Computed values

A neutral gold-on-selenium antisite in Cs5AuO2Se [P4/mmm] (36-atom host supercell, chemical potentials taken from the elemental phases) was studied in PBEsol, where its formation energy E_f equals 3.11 eV.

The neutral nitrogen self-interstitial in KH2N [P21212] (32-atom host supercell, chemical potentials taken from the elemental phases) was studied in HSE06 (remark: doubtful: it includes the strain energy of another functional's geometry), where its formation energy E_f equals 1.65 eV.

A neutral bismuth-site vacancy in YBiO2F2 [P-4m2] (24-atom host supercell, chemical potentials taken from the elemental phases) was studied in MACE-MPA-0 (machine-learned potential), where its formation energy E_f equals 3.75 eV.

Within PBEsol, a neutral magnesium-on-zirconium antisite (6-fold site) in MgZr3C2 [P63/mmc] (36-atom host supercell, chemical potentials taken from the elemental phases) is found to have a formation energy E_f of 3.54 eV.

A neutral bismuth-site vacancy in Sc2Zr2BiAs [I4mm] (30-atom host supercell, chemical potentials taken from the elemental phases) was studied in r2SCAN, where its formation energy E_f equals 3.68 eV.

Within HSE06, a neutral scandium-site vacancy (next to 4 Ag, 1 Al, 3 In and 6 Sc) in ordered Sc2AgIn0.5Al0.5 [R-3m] (32-atom host supercell, chemical potentials taken from the elemental phases) (remark: doubtful: it includes the strain energy of another functional's geometry) is found to have a formation energy E_f of 1.96 eV.

A neutral gallium-on-cobalt antisite in Sc3RuCo2Ga3 [P31m] (27-atom host supercell, chemical potentials taken from the elemental phases) was studied in r2SCAN, where its formation energy E_f equals -0.95 eV.

Within LAK, a neutral palladium-on-aluminum antisite in Mg5PdAl [P4/mmm] (56-atom host supercell, chemical potentials taken from the elemental phases) (remark: doubtful: it includes the strain energy of another functional's geometry) is found to have a formation energy E_f of -1.23 eV.

Within r2SCAN, a neutral nitrogen-site vacancy (site 2 of 4) in ZrTi5N6 [P4/mmm] (48-atom host supercell, chemical potentials taken from the elemental phases) is found to have a formation energy E_f of 3.26 eV.

Within PBEsol, the neutral phosphorus self-interstitial in α-SrGeP2O8 (48-atom host supercell, chemical potentials taken from the elemental phases) is found to have a formation energy E_f of 4.09 eV.

The neutral oxygen self-interstitial in K4Ta3BiO12 [Im-3m] (40-atom host supercell, chemical potentials taken from the elemental phases) was studied in HSE06 (remark: doubtful: it includes the strain energy of another functional's geometry), where its formation energy E_f equals 2.97 eV.

Within LDA, a neutral phosphorus-site vacancy in ordered In1.5Al0.5NP [Amm2] (32-atom host supercell, chemical potentials taken from the elemental phases) (remark: doubtful: it includes the strain energy of another functional's geometry) is found to have a formation energy E_f of 1.25 eV.

Within OFR2, a neutral Al vacancy in NiAl6 [R-3] (63-atom cell, Ni-rich) (remark: doubtful: it includes the strain energy of another functional's geometry) is found to have a formation energy E_f of 0.57 eV.

Within r²SCAN+rVV10, a neutral phosphorus-site vacancy (site 2 of 6) in ordered GaP0.75As0.25 [Pm] (32-atom host supercell, chemical potentials taken from the elemental phases) (remark: doubtful: it includes the strain energy of another functional's geometry) is found to have a formation energy E_f of 3.54 eV.

A neutral Se vacancy (next to 1 Pb and 5 Sn) in PbSn4Se5 [C2/m] (30-atom cell, from the pure elements) was studied in r²SCAN+SOC (remark: doubtful: it includes the strain energy of another functional's geometry), where its formation energy E_f equals 2.14 eV.

Within LDA, a neutral aluminum-on-scandium antisite (next to 4 Ag and 4 Al) in Sc4AgAl3 [Pmmm] (32-atom host supercell, chemical potentials taken from the elemental phases) (remark: doubtful: it includes the strain energy of another functional's geometry) is found to have a formation energy E_f of 0.80 eV.